{"formula": "B4WY", "sg": "Pbam", "case": "temperature: 300", "xc": "Boltzmann equation in PET-OMat, on a structure that the potential relaxed and DFT didn't", "average κL at 300 K (MLIP, BTE) [W/mK]": 36.14, "maximum directional lattice thermal conductivity κ_lat at T = 300 K (BTE with MLIP force constants) [W/mK]": 42.95, "lowest principal lattice thermal conductivity (LTC) at 300 K from a phonon BTE calculation with a machine learning potential (MLP) [W/mK]": 32.60, "ratio of maximum to minimum directional lattice thermal conductivity at 300 K from the Boltzmann transport equation with a machine learning interatomic potential": 1.32, "Tr(κL)/3 of the isotope-pure crystal at 300 K from the phonon Boltzmann equation with an ML interatomic potential [W/mK]": 38.29, "MLIP-predicted mean relative line width of the phonon modes at 300 K from the Peierls-Boltzmann equation [%]": 0.36}
{"formula": "Ba8F32OY6", "sg": "R3", "case": "temperature: 300", "xc": "Boltzmann equation in PET-MAD, on a structure that the potential relaxed and DFT didn't", "average κL at 300 K (MLIP, BTE) [W/mK]": 1.23, "maximum directional lattice thermal conductivity κ_lat at T = 300 K (BTE with MLIP force constants) [W/mK]": 1.32, "lowest principal lattice thermal conductivity (LTC) at 300 K from a phonon BTE calculation with a machine learning potential (MLP) [W/mK]": 1.18, "ratio of maximum to minimum directional lattice thermal conductivity at 300 K from the Boltzmann transport equation with a machine learning interatomic potential": 1.12, "Tr(κL)/3 of the isotope-pure crystal at 300 K from the phonon Boltzmann equation with an ML interatomic potential [W/mK]": 1.23, "MLIP-predicted mean relative line width of the phonon modes at 300 K from the Peierls-Boltzmann equation [%]": 4.46}
{"formula": "BaCoO2", "sg": "P3121", "case": "temperature: 300", "xc": "Boltzmann equation in PET-OMat, on a structure that the potential relaxed and DFT didn't", "average κL at 300 K (MLIP, BTE) [W/mK]": 1.92, "maximum directional lattice thermal conductivity κ_lat at T = 300 K (BTE with MLIP force constants) [W/mK]": 2.22, "lowest principal lattice thermal conductivity (LTC) at 300 K from a phonon BTE calculation with a machine learning potential (MLP) [W/mK]": 1.76, "ratio of maximum to minimum directional lattice thermal conductivity at 300 K from the Boltzmann transport equation with a machine learning interatomic potential": 1.26, "Tr(κL)/3 of the isotope-pure crystal at 300 K from the phonon Boltzmann equation with an ML interatomic potential [W/mK]": 1.93, "MLIP-predicted mean relative line width of the phonon modes at 300 K from the Peierls-Boltzmann equation [%]": 4.00}
{"formula": "AlAsSeZn", "sg": "Pmm2", "case": "temperature: 300, grain: 20", "xc": "Boltzmann equation in PET-MAD, on a structure that the potential relaxed and DFT didn't", "average κL at 300 K (MLIP, BTE) [W/mK]": 17.89, "maximum directional lattice thermal conductivity κ_lat at T = 300 K (BTE with MLIP force constants) [W/mK]": 21.53, "lowest principal lattice thermal conductivity (LTC) at 300 K from a phonon BTE calculation with a machine learning potential (MLP) [W/mK]": 14.66, "ratio of maximum to minimum directional lattice thermal conductivity at 300 K from the Boltzmann transport equation with a machine learning interatomic potential": 1.47, "Tr(κL)/3 of the isotope-pure crystal at 300 K from the phonon Boltzmann equation with an ML interatomic potential [W/mK]": 18.38, "MLIP-predicted mean relative line width of the phonon modes at 300 K from the Peierls-Boltzmann equation [%]": 1.01}
{"formula": "Ba2YAsO6", "sg": "Fm-3m", "case": "temperature: 300", "xc": "Boltzmann equation in PET-MAD, on a structure that the potential relaxed and DFT didn't", "average κL at 300 K (MLIP, BTE) [W/mK]": 10.51, "maximum directional lattice thermal conductivity κ_lat at T = 300 K (BTE with MLIP force constants) [W/mK]": 10.51, "lowest principal lattice thermal conductivity (LTC) at 300 K from a phonon BTE calculation with a machine learning potential (MLP) [W/mK]": 10.51, "ratio of maximum to minimum directional lattice thermal conductivity at 300 K from the Boltzmann transport equation with a machine learning interatomic potential": 1.00, "Tr(κL)/3 of the isotope-pure crystal at 300 K from the phonon Boltzmann equation with an ML interatomic potential [W/mK]": 10.59, "MLIP-predicted mean relative line width of the phonon modes at 300 K from the Peierls-Boltzmann equation [%]": 1.15}
{"formula": "K2Hg3NiO6", "sg": "R-3", "case": "temperature: 300", "xc": "Boltzmann equation in PET-MAD, on a structure that the potential relaxed and DFT didn't", "average κL at 300 K (MLIP, BTE) [W/mK]": 2.04, "maximum directional lattice thermal conductivity κ_lat at T = 300 K (BTE with MLIP force constants) [W/mK]": 3.37, "lowest principal lattice thermal conductivity (LTC) at 300 K from a phonon BTE calculation with a machine learning potential (MLP) [W/mK]": 1.38, "ratio of maximum to minimum directional lattice thermal conductivity at 300 K from the Boltzmann transport equation with a machine learning interatomic potential": 2.45, "Tr(κL)/3 of the isotope-pure crystal at 300 K from the phonon Boltzmann equation with an ML interatomic potential [W/mK]": 2.06, "MLIP-predicted mean relative line width of the phonon modes at 300 K from the Peierls-Boltzmann equation [%]": 2.69}
{"formula": "MoO6RbSb", "sg": "P41", "case": "temperature: 300", "xc": "Boltzmann equation in PET-MAD, on a structure that the potential relaxed and DFT didn't", "average κL at 300 K (MLIP, BTE) [W/mK]": 1.23, "maximum directional lattice thermal conductivity κ_lat at T = 300 K (BTE with MLIP force constants) [W/mK]": 1.26, "lowest principal lattice thermal conductivity (LTC) at 300 K from a phonon BTE calculation with a machine learning potential (MLP) [W/mK]": 1.21, "ratio of maximum to minimum directional lattice thermal conductivity at 300 K from the Boltzmann transport equation with a machine learning interatomic potential": 1.04, "Tr(κL)/3 of the isotope-pure crystal at 300 K from the phonon Boltzmann equation with an ML interatomic potential [W/mK]": 1.23, "MLIP-predicted mean relative line width of the phonon modes at 300 K from the Peierls-Boltzmann equation [%]": 3.50}
{"formula": "YGe2Si6O", "sg": "R-3m", "case": "temperature: 300", "xc": "Boltzmann equation in PET-MAD, on a structure that the potential relaxed and DFT didn't", "average κL at 300 K (MLIP, BTE) [W/mK]": 22.11, "maximum directional lattice thermal conductivity κ_lat at T = 300 K (BTE with MLIP force constants) [W/mK]": 29.37, "lowest principal lattice thermal conductivity (LTC) at 300 K from a phonon BTE calculation with a machine learning potential (MLP) [W/mK]": 7.58, "ratio of maximum to minimum directional lattice thermal conductivity at 300 K from the Boltzmann transport equation with a machine learning interatomic potential": 3.87, "Tr(κL)/3 of the isotope-pure crystal at 300 K from the phonon Boltzmann equation with an ML interatomic potential [W/mK]": 23.87, "MLIP-predicted mean relative line width of the phonon modes at 300 K from the Peierls-Boltzmann equation [%]": 0.59}
{"formula": "CsKAl2O4", "sg": "P-1", "case": "temperature: 300", "xc": "Boltzmann equation in PET-MAD, on a structure that the potential relaxed and DFT didn't", "average κL at 300 K (MLIP, BTE) [W/mK]": 1.94, "maximum directional lattice thermal conductivity κ_lat at T = 300 K (BTE with MLIP force constants) [W/mK]": 2.86, "lowest principal lattice thermal conductivity (LTC) at 300 K from a phonon BTE calculation with a machine learning potential (MLP) [W/mK]": 0.46, "ratio of maximum to minimum directional lattice thermal conductivity at 300 K from the Boltzmann transport equation with a machine learning interatomic potential": 6.29, "Tr(κL)/3 of the isotope-pure crystal at 300 K from the phonon Boltzmann equation with an ML interatomic potential [W/mK]": 1.94, "MLIP-predicted mean relative line width of the phonon modes at 300 K from the Peierls-Boltzmann equation [%]": 4.02}
{"formula": "cadmium iron oxide", "sg": "Fd-3m", "case": "temperature: 300, grain: 50", "xc": "Boltzmann equation in PET-OMat, on a structure that the potential relaxed and DFT didn't", "average κL at 300 K (MLIP, BTE) [W/mK]": 9.51, "maximum directional lattice thermal conductivity κ_lat at T = 300 K (BTE with MLIP force constants) [W/mK]": 9.51, "lowest principal lattice thermal conductivity (LTC) at 300 K from a phonon BTE calculation with a machine learning potential (MLP) [W/mK]": 9.51, "ratio of maximum to minimum directional lattice thermal conductivity at 300 K from the Boltzmann transport equation with a machine learning interatomic potential": 1.00, "Tr(κL)/3 of the isotope-pure crystal at 300 K from the phonon Boltzmann equation with an ML interatomic potential [W/mK]": 9.61, "MLIP-predicted mean relative line width of the phonon modes at 300 K from the Peierls-Boltzmann equation [%]": 2.31}
{"formula": "AuInSn2Te8Zn2", "sg": "P-4", "case": "temperature: 300", "xc": "Boltzmann equation in PET-MAD, on a structure that the potential relaxed and DFT didn't", "average κL at 300 K (MLIP, BTE) [W/mK]": 0.38, "maximum directional lattice thermal conductivity κ_lat at T = 300 K (BTE with MLIP force constants) [W/mK]": 0.42, "lowest principal lattice thermal conductivity (LTC) at 300 K from a phonon BTE calculation with a machine learning potential (MLP) [W/mK]": 0.37, "ratio of maximum to minimum directional lattice thermal conductivity at 300 K from the Boltzmann transport equation with a machine learning interatomic potential": 1.14, "Tr(κL)/3 of the isotope-pure crystal at 300 K from the phonon Boltzmann equation with an ML interatomic potential [W/mK]": 0.39, "MLIP-predicted mean relative line width of the phonon modes at 300 K from the Peierls-Boltzmann equation [%]": 6.29}
{"formula": "Mg3BeSe4", "sg": "I-42m", "case": "temperature: 300", "xc": "Boltzmann equation in PET-MAD, on a structure that the potential relaxed and DFT didn't", "average κL at 300 K (MLIP, BTE) [W/mK]": 20.33, "maximum directional lattice thermal conductivity κ_lat at T = 300 K (BTE with MLIP force constants) [W/mK]": 21.05, "lowest principal lattice thermal conductivity (LTC) at 300 K from a phonon BTE calculation with a machine learning potential (MLP) [W/mK]": 18.90, "ratio of maximum to minimum directional lattice thermal conductivity at 300 K from the Boltzmann transport equation with a machine learning interatomic potential": 1.11, "Tr(κL)/3 of the isotope-pure crystal at 300 K from the phonon Boltzmann equation with an ML interatomic potential [W/mK]": 22.25, "MLIP-predicted mean relative line width of the phonon modes at 300 K from the Peierls-Boltzmann equation [%]": 0.65}
{"formula": "InLa3Po6", "sg": "Cmc21", "case": "temperature: 300", "xc": "Boltzmann equation in PET-MAD, on a structure that the potential relaxed and DFT didn't", "average κL at 300 K (MLIP, BTE) [W/mK]": 0.86, "maximum directional lattice thermal conductivity κ_lat at T = 300 K (BTE with MLIP force constants) [W/mK]": 0.95, "lowest principal lattice thermal conductivity (LTC) at 300 K from a phonon BTE calculation with a machine learning potential (MLP) [W/mK]": 0.78, "ratio of maximum to minimum directional lattice thermal conductivity at 300 K from the Boltzmann transport equation with a machine learning interatomic potential": 1.23, "Tr(κL)/3 of the isotope-pure crystal at 300 K from the phonon Boltzmann equation with an ML interatomic potential [W/mK]": 0.86, "MLIP-predicted mean relative line width of the phonon modes at 300 K from the Peierls-Boltzmann equation [%]": 2.28}
{"formula": "InSiSb", "sg": "Imm2", "case": "temperature: 300", "xc": "Boltzmann equation in PET-MAD, on a structure that the potential relaxed and DFT didn't", "average κL at 300 K (MLIP, BTE) [W/mK]": 12.80, "maximum directional lattice thermal conductivity κ_lat at T = 300 K (BTE with MLIP force constants) [W/mK]": 16.07, "lowest principal lattice thermal conductivity (LTC) at 300 K from a phonon BTE calculation with a machine learning potential (MLP) [W/mK]": 10.24, "ratio of maximum to minimum directional lattice thermal conductivity at 300 K from the Boltzmann transport equation with a machine learning interatomic potential": 1.57, "Tr(κL)/3 of the isotope-pure crystal at 300 K from the phonon Boltzmann equation with an ML interatomic potential [W/mK]": 12.94, "MLIP-predicted mean relative line width of the phonon modes at 300 K from the Peierls-Boltzmann equation [%]": 0.60}
{"formula": "Ag5Mn4Ga5CrTe15", "sg": "Cm", "case": "temperature: 300", "xc": "Boltzmann equation in PET-OMat, on a structure that the potential relaxed and DFT didn't", "average κL at 300 K (MLIP, BTE) [W/mK]": 1.46, "Tr(κL)/3 of the isotope-pure crystal at 300 K from the phonon Boltzmann equation with an ML interatomic potential [W/mK]": 1.47, "MLIP-predicted mean relative line width of the phonon modes at 300 K from the Peierls-Boltzmann equation [%]": 2.65, "four-phonon scattering fraction for heat-carrying phonons at 300 K (BTE, MLIP) [%]": 23.3, "κ-weighted median phonon MFP (MLIP, BTE, 300 K) [nm]": 46.5}
{"formula": "titania", "sg": "I41/amd", "case": "temperature: 300", "xc": "Boltzmann equation in PET-MAD, on a structure that the potential relaxed and DFT didn't", "average κL at 300 K (MLIP, BTE) [W/mK]": 8.92, "maximum directional lattice thermal conductivity κ_lat at T = 300 K (BTE with MLIP force constants) [W/mK]": 10.46, "lowest principal lattice thermal conductivity (LTC) at 300 K from a phonon BTE calculation with a machine learning potential (MLP) [W/mK]": 5.86, "ratio of maximum to minimum directional lattice thermal conductivity at 300 K from the Boltzmann transport equation with a machine learning interatomic potential": 1.79, "Tr(κL)/3 of the isotope-pure crystal at 300 K from the phonon Boltzmann equation with an ML interatomic potential [W/mK]": 8.95, "MLIP-predicted mean relative line width of the phonon modes at 300 K from the Peierls-Boltzmann equation [%]": 4.21, "lab value": "TiO2 (P42/mnm): thermal conductivity = 8.4 W/(m K) (polycrystal, 300 K, sample density 4157 kg/m3)"}
{"formula": "ZnGa4P4S", "sg": "R3m", "case": "temperature: 300, grain: 20", "xc": "Boltzmann equation in PET-MAD, on a structure that the potential relaxed and DFT didn't", "average κL at 300 K (MLIP, BTE) [W/mK]": 32.90, "maximum directional lattice thermal conductivity κ_lat at T = 300 K (BTE with MLIP force constants) [W/mK]": 34.30, "lowest principal lattice thermal conductivity (LTC) at 300 K from a phonon BTE calculation with a machine learning potential (MLP) [W/mK]": 30.11, "ratio of maximum to minimum directional lattice thermal conductivity at 300 K from the Boltzmann transport equation with a machine learning interatomic potential": 1.14, "Tr(κL)/3 of the isotope-pure crystal at 300 K from the phonon Boltzmann equation with an ML interatomic potential [W/mK]": 34.45, "MLIP-predicted mean relative line width of the phonon modes at 300 K from the Peierls-Boltzmann equation [%]": 0.82}
{"formula": "Cs3BaZrSbTe3", "sg": "P21/c", "case": "temperature: 300", "xc": "Boltzmann equation in PET-MAD, on a structure that the potential relaxed and DFT didn't", "average κL at 300 K (MLIP, BTE) [W/mK]": 0.23, "maximum directional lattice thermal conductivity κ_lat at T = 300 K (BTE with MLIP force constants) [W/mK]": 0.25, "lowest principal lattice thermal conductivity (LTC) at 300 K from a phonon BTE calculation with a machine learning potential (MLP) [W/mK]": 0.21, "ratio of maximum to minimum directional lattice thermal conductivity at 300 K from the Boltzmann transport equation with a machine learning interatomic potential": 1.18, "Tr(κL)/3 of the isotope-pure crystal at 300 K from the phonon Boltzmann equation with an ML interatomic potential [W/mK]": 0.23, "MLIP-predicted mean relative line width of the phonon modes at 300 K from the Peierls-Boltzmann equation [%]": 4.94}
{"formula": "yttrium tungstate", "sg": "P21/c", "case": "temperature: 300", "xc": "Boltzmann equation in PET-MAD, on a structure that the potential relaxed and DFT didn't", "average κL at 300 K (MLIP, BTE) [W/mK]": 0.95, "maximum directional lattice thermal conductivity κ_lat at T = 300 K (BTE with MLIP force constants) [W/mK]": 1.03, "lowest principal lattice thermal conductivity (LTC) at 300 K from a phonon BTE calculation with a machine learning potential (MLP) [W/mK]": 0.82, "ratio of maximum to minimum directional lattice thermal conductivity at 300 K from the Boltzmann transport equation with a machine learning interatomic potential": 1.26, "Tr(κL)/3 of the isotope-pure crystal at 300 K from the phonon Boltzmann equation with an ML interatomic potential [W/mK]": 0.95, "MLIP-predicted mean relative line width of the phonon modes at 300 K from the Peierls-Boltzmann equation [%]": 3.60}
{"formula": "CuF4Li", "sg": "C2/m", "case": "temperature: 300", "xc": "Boltzmann equation in PET-MAD, on a structure that the potential relaxed and DFT didn't", "average κL at 300 K (MLIP, BTE) [W/mK]": 3.31, "maximum directional lattice thermal conductivity κ_lat at T = 300 K (BTE with MLIP force constants) [W/mK]": 3.97, "lowest principal lattice thermal conductivity (LTC) at 300 K from a phonon BTE calculation with a machine learning potential (MLP) [W/mK]": 2.36, "ratio of maximum to minimum directional lattice thermal conductivity at 300 K from the Boltzmann transport equation with a machine learning interatomic potential": 1.69, "Tr(κL)/3 of the isotope-pure crystal at 300 K from the phonon Boltzmann equation with an ML interatomic potential [W/mK]": 3.33, "MLIP-predicted mean relative line width of the phonon modes at 300 K from the Peierls-Boltzmann equation [%]": 4.61}
{"formula": "AgMgAuO4", "sg": "C2/c", "case": "temperature: 300", "xc": "Boltzmann equation in PET-MAD, on a structure that the potential relaxed and DFT didn't", "average κL at 300 K (MLIP, BTE) [W/mK]": 3.55, "maximum directional lattice thermal conductivity κ_lat at T = 300 K (BTE with MLIP force constants) [W/mK]": 4.62, "lowest principal lattice thermal conductivity (LTC) at 300 K from a phonon BTE calculation with a machine learning potential (MLP) [W/mK]": 2.72, "ratio of maximum to minimum directional lattice thermal conductivity at 300 K from the Boltzmann transport equation with a machine learning interatomic potential": 1.70, "Tr(κL)/3 of the isotope-pure crystal at 300 K from the phonon Boltzmann equation with an ML interatomic potential [W/mK]": 3.57, "MLIP-predicted mean relative line width of the phonon modes at 300 K from the Peierls-Boltzmann equation [%]": 3.54}
{"formula": "3C-SiC", "sg": "F-43m", "case": "temperature: 300", "xc": "Boltzmann equation in PET-MAD, on a structure that the potential relaxed and DFT didn't", "average κL at 300 K (MLIP, BTE) [W/mK]": 471.87, "maximum directional lattice thermal conductivity κ_lat at T = 300 K (BTE with MLIP force constants) [W/mK]": 471.87, "lowest principal lattice thermal conductivity (LTC) at 300 K from a phonon BTE calculation with a machine learning potential (MLP) [W/mK]": 471.87, "ratio of maximum to minimum directional lattice thermal conductivity at 300 K from the Boltzmann transport equation with a machine learning interatomic potential": 1.00, "Tr(κL)/3 of the isotope-pure crystal at 300 K from the phonon Boltzmann equation with an ML interatomic potential [W/mK]": 537.96, "MLIP-predicted mean relative line width of the phonon modes at 300 K from the Peierls-Boltzmann equation [%]": 0.16, "lab value": "thermal conductivity = 490 W/(m K) (β (3C), single crystal, 300 K)"}
{"formula": "Al2Fe2Re2Si5", "sg": "P-4c2", "case": "temperature: 300", "xc": "Boltzmann equation in PET-MAD, on a structure that the potential relaxed and DFT didn't", "average κL at 300 K (MLIP, BTE) [W/mK]": 5.95, "maximum directional lattice thermal conductivity κ_lat at T = 300 K (BTE with MLIP force constants) [W/mK]": 6.62, "lowest principal lattice thermal conductivity (LTC) at 300 K from a phonon BTE calculation with a machine learning potential (MLP) [W/mK]": 4.62, "ratio of maximum to minimum directional lattice thermal conductivity at 300 K from the Boltzmann transport equation with a machine learning interatomic potential": 1.43, "Tr(κL)/3 of the isotope-pure crystal at 300 K from the phonon Boltzmann equation with an ML interatomic potential [W/mK]": 5.97, "MLIP-predicted mean relative line width of the phonon modes at 300 K from the Peierls-Boltzmann equation [%]": 1.10}
{"formula": "BrMgNZn", "sg": "Pbca", "case": "temperature: 300", "xc": "Boltzmann equation in PET-MAD, on a structure that the potential relaxed and DFT didn't", "average κL at 300 K (MLIP, BTE) [W/mK]": 1.79, "maximum directional lattice thermal conductivity κ_lat at T = 300 K (BTE with MLIP force constants) [W/mK]": 1.89, "lowest principal lattice thermal conductivity (LTC) at 300 K from a phonon BTE calculation with a machine learning potential (MLP) [W/mK]": 1.67, "ratio of maximum to minimum directional lattice thermal conductivity at 300 K from the Boltzmann transport equation with a machine learning interatomic potential": 1.13, "Tr(κL)/3 of the isotope-pure crystal at 300 K from the phonon Boltzmann equation with an ML interatomic potential [W/mK]": 1.83, "MLIP-predicted mean relative line width of the phonon modes at 300 K from the Peierls-Boltzmann equation [%]": 2.31}
{"formula": "Tl8Al6Si6O24BrF", "sg": "P23", "case": "temperature: 300", "xc": "Boltzmann equation in PET-MAD, on a structure that the potential relaxed and DFT didn't", "average κL at 300 K (MLIP, BTE) [W/mK]": 1.07, "maximum directional lattice thermal conductivity κ_lat at T = 300 K (BTE with MLIP force constants) [W/mK]": 1.07, "lowest principal lattice thermal conductivity (LTC) at 300 K from a phonon BTE calculation with a machine learning potential (MLP) [W/mK]": 1.07, "ratio of maximum to minimum directional lattice thermal conductivity at 300 K from the Boltzmann transport equation with a machine learning interatomic potential": 1.00, "Tr(κL)/3 of the isotope-pure crystal at 300 K from the phonon Boltzmann equation with an ML interatomic potential [W/mK]": 1.07, "MLIP-predicted mean relative line width of the phonon modes at 300 K from the Peierls-Boltzmann equation [%]": 6.40}
{"formula": "BiCaO8SbTe", "sg": "C2", "case": "temperature: 300", "xc": "Boltzmann equation in PET-MAD, on a structure that the potential relaxed and DFT didn't", "average κL at 300 K (MLIP, BTE) [W/mK]": 3.60, "Tr(κL)/3 of the isotope-pure crystal at 300 K from the phonon Boltzmann equation with an ML interatomic potential [W/mK]": 3.61, "MLIP-predicted mean relative line width of the phonon modes at 300 K from the Peierls-Boltzmann equation [%]": 1.81, "proportion of lattice thermal conductivity due to interband phonon tunnelling at 300 K (Boltzmann transport, machine-learned interatomic potential) [%]": 11.31, "four-phonon scattering fraction for heat-carrying phonons at 300 K (BTE, MLIP) [%]": 7.4, "κ-weighted median phonon MFP (MLIP, BTE, 300 K) [nm]": 17.4}
{"formula": "vanadia", "sg": "C2/m", "case": "temperature: 300", "xc": "Boltzmann equation in PET-MAD, on a structure that the potential relaxed and DFT didn't", "average κL at 300 K (MLIP, BTE) [W/mK]": 4.66, "maximum directional lattice thermal conductivity κ_lat at T = 300 K (BTE with MLIP force constants) [W/mK]": 7.51, "lowest principal lattice thermal conductivity (LTC) at 300 K from a phonon BTE calculation with a machine learning potential (MLP) [W/mK]": 1.92, "ratio of maximum to minimum directional lattice thermal conductivity at 300 K from the Boltzmann transport equation with a machine learning interatomic potential": 3.91, "Tr(κL)/3 of the isotope-pure crystal at 300 K from the phonon Boltzmann equation with an ML interatomic potential [W/mK]": 4.66, "MLIP-predicted mean relative line width of the phonon modes at 300 K from the Peierls-Boltzmann equation [%]": 3.80, "lab value": "V2O5 (Pmmn): thermal conductivity = 4.4 W/(m K) (298 K)"}
{"formula": "As2Mg2SeSn", "sg": "I-4m2", "case": "temperature: 300", "xc": "Boltzmann equation in PET-MAD, on a structure that the potential relaxed and DFT didn't", "average κL at 300 K (MLIP, BTE) [W/mK]": 15.05, "maximum directional lattice thermal conductivity κ_lat at T = 300 K (BTE with MLIP force constants) [W/mK]": 17.88, "lowest principal lattice thermal conductivity (LTC) at 300 K from a phonon BTE calculation with a machine learning potential (MLP) [W/mK]": 9.38, "ratio of maximum to minimum directional lattice thermal conductivity at 300 K from the Boltzmann transport equation with a machine learning interatomic potential": 1.91, "Tr(κL)/3 of the isotope-pure crystal at 300 K from the phonon Boltzmann equation with an ML interatomic potential [W/mK]": 15.77, "MLIP-predicted mean relative line width of the phonon modes at 300 K from the Peierls-Boltzmann equation [%]": 0.61}
{"formula": "Al6Fe7Os2Si9", "sg": "P-1", "case": "temperature: 300", "xc": "Boltzmann equation in PET-MAD, on a structure that the potential relaxed and DFT didn't", "average κL at 300 K (MLIP, BTE) [W/mK]": 6.58, "maximum directional lattice thermal conductivity κ_lat at T = 300 K (BTE with MLIP force constants) [W/mK]": 7.17, "lowest principal lattice thermal conductivity (LTC) at 300 K from a phonon BTE calculation with a machine learning potential (MLP) [W/mK]": 6.18, "ratio of maximum to minimum directional lattice thermal conductivity at 300 K from the Boltzmann transport equation with a machine learning interatomic potential": 1.16, "Tr(κL)/3 of the isotope-pure crystal at 300 K from the phonon Boltzmann equation with an ML interatomic potential [W/mK]": 6.61, "MLIP-predicted mean relative line width of the phonon modes at 300 K from the Peierls-Boltzmann equation [%]": 1.00}
{"formula": "aluminium orthoborate", "sg": "P6322", "case": "temperature: 300, grain: 20", "xc": "Boltzmann equation in PET-MAD, on a structure that the potential relaxed and DFT didn't", "average κL at 300 K (MLIP, BTE) [W/mK]": 26.47, "maximum directional lattice thermal conductivity κ_lat at T = 300 K (BTE with MLIP force constants) [W/mK]": 27.31, "lowest principal lattice thermal conductivity (LTC) at 300 K from a phonon BTE calculation with a machine learning potential (MLP) [W/mK]": 26.06, "ratio of maximum to minimum directional lattice thermal conductivity at 300 K from the Boltzmann transport equation with a machine learning interatomic potential": 1.05, "Tr(κL)/3 of the isotope-pure crystal at 300 K from the phonon Boltzmann equation with an ML interatomic potential [W/mK]": 26.76, "MLIP-predicted mean relative line width of the phonon modes at 300 K from the Peierls-Boltzmann equation [%]": 0.78}
{"formula": "Co3Cu13Mg6O26RhSb3", "sg": "R3", "case": "temperature: 300, grain: 50", "xc": "Boltzmann equation in PET-MAD, on a structure that the potential relaxed and DFT didn't", "average κL at 300 K (MLIP, BTE) [W/mK]": 11.36, "maximum directional lattice thermal conductivity κ_lat at T = 300 K (BTE with MLIP force constants) [W/mK]": 15.01, "lowest principal lattice thermal conductivity (LTC) at 300 K from a phonon BTE calculation with a machine learning potential (MLP) [W/mK]": 9.53, "ratio of maximum to minimum directional lattice thermal conductivity at 300 K from the Boltzmann transport equation with a machine learning interatomic potential": 1.57, "Tr(κL)/3 of the isotope-pure crystal at 300 K from the phonon Boltzmann equation with an ML interatomic potential [W/mK]": 11.57, "MLIP-predicted mean relative line width of the phonon modes at 300 K from the Peierls-Boltzmann equation [%]": 1.11}
{"formula": "BeLi2S4Si", "sg": "P-42c", "case": "temperature: 300", "xc": "Boltzmann equation in PET-MAD, on a structure that the potential relaxed and DFT didn't", "average κL at 300 K (MLIP, BTE) [W/mK]": 15.96, "maximum directional lattice thermal conductivity κ_lat at T = 300 K (BTE with MLIP force constants) [W/mK]": 16.57, "lowest principal lattice thermal conductivity (LTC) at 300 K from a phonon BTE calculation with a machine learning potential (MLP) [W/mK]": 15.65, "ratio of maximum to minimum directional lattice thermal conductivity at 300 K from the Boltzmann transport equation with a machine learning interatomic potential": 1.06, "Tr(κL)/3 of the isotope-pure crystal at 300 K from the phonon Boltzmann equation with an ML interatomic potential [W/mK]": 16.24, "MLIP-predicted mean relative line width of the phonon modes at 300 K from the Peierls-Boltzmann equation [%]": 0.73}